Calculated properties

At the optB86b-vdW on r2SCAN geometries level, interstitial copper diffusion in niobium(IV) carbide (space group Fm-3m, #225) (remark: not checked against measurements) shows a barrier to long-range 3D migration of 2.33 eV and a transition-state solution energy of Cu, highest saddle, vs. elemental bulk Cu of 7.89 eV. According to RPBE on r2SCAN geometries, vacancy-mediated nickel diffusion in ruthenium metal (space group P6_3/mmc, #194) (Ru-site substitutional–vacancy pair, vacancy also on the Ru site) (remark: not checked against measurements) has a barrier to long-range 3D migration of 1.91 eV, a highest saddle-point energy for solute jumps, relative to the most stable solute–vacancy pair of 1.58 eV and an E_b(solute–vacancy), with E_b > 0 for attraction of 0.13 eV. According to PBEsol, diffusion of the Si self-interstitial along the coincidence interface of Si-terminated CoSi2(111) with N-terminated wurtzite AlN(000-1) (surface cell ratio 9:13, misorientation 13.9°, ε1 = 0.7% and ε2 = 0.7% in AlN) (remark: the same calculation in r2SCAN missed its lab check; an idealized interface) has a ΔE_m ([-101]) of 1.55 eV and a ΔE_m ([1-21]) of 1.55 eV. At the RPBE on r2SCAN geometries level, Ta migration by the vacancy mechanism in TiAl3 (space group I4/mmm) (on Al's site, paired with a vacancy of Al) (remark: not checked against measurements; a lower, disordered structure isn't counted; an upper bound; activation energies built on it missed their lab check) shows an activation energy for migration within the (001) plane of 1.29 eV, an upper bound on the barrier to 3D long-range migration, E_m of 1.78 eV and a highest saddle-point energy for solute jumps, relative to the most stable solute–vacancy pair of 0.91 eV. According to r²SCAN, Fe migration by the interstitial mechanism in beta-Si3N4 (space group P63/m) (path: the lowest for long-range travel along one line, charge 0) (remark: not checked against measurements) has a migration barrier E_m of 0.37 eV and a migration volume (positive if pressure raises the barrier) of 1.6 Å³. At the PBEsol level, interstitial carbon diffusion in m-hafnium dioxide (path: the lowest for long-range travel along one line, charge +4) (remark: not checked against measurements) shows a migration barrier E_m of 0.53 eV. At the RPBE level, a single Al vacancy at the Al-terminated I4/mmm-Al4Ca(112) surface (most stable termination, unreconstructed) (remark: the same calculation in r2SCAN missed its lab check on pure metals' adatoms; a lower path may exist) shows a migration energy barrier transverse to [-110] of 1.01 eV and a Q_⊥ (E_f + E_m) for diffusion perpendicular to [-110], stoichiometric crystal at 300 °C of 1.80 eV. According to r²SCAN, interstitial silver diffusion in zirconium (space group P6_3/mmc, #194) (remark: not checked against measurements; activation energies built on it missed their lab check) has a migration barrier E_m (∥ [001]) of 0.31 eV and a barrier to long-range 3D migration of 0.33 eV.